Computed values

| formula | space group | theory | electronic heat capacity coefficient γel (SOC included) [mJ/(mol K²)] |
|---|---|---|---|
| AuLaTl₂ | No. 139 | PBEsol with the coupling to phonons, with spin-orbit coupling | 16.18 |